DFT results

r²SCAN with independent particles and G0W0's gap, at 230 nm run on orthorhombic arsenic dioxide (AsO2) [Pnma, #62] finished: optical birefringence at λ = 230 nm (provided ħω is below the direct bandgap) = 0.039, n at 230 nm (for ħω < direct Eg) = 1.96